With r2SCAN + T-matrix, we obtain for Gd on C's site in 4H-SiC in P63mc (4H polytype, quasi-cubic (k) C site, charge +2, 1 unpaired electron, Gd relaxed off the site) (remark: not checked against measurements; the defect's scattering is probably a little low; a charged defect's resonance can depend on the cell's size; leaves out scattering by the defect's spin or reorientation) a frequency of the lowest phonon-scattering resonance, sharp or broad, determined from scattering phase shifts of 1.6 THz. Calculations on the Mn_Ga defect in β-gallium oxide (Ga_oct site, q = +1, 3 unpaired electrons) with HSE06 (partly with r2SCAN force constants) + T-matrix (remark: not checked against measurements; the defect's scattering is probably a little low; a charged defect's resonance can depend on the cell's size; leaves out scattering by the defect's spin or reorientation) yield a frequency of the lowest phonon-scattering resonance, sharp or broad, determined from scattering phase shifts of 7.7 THz.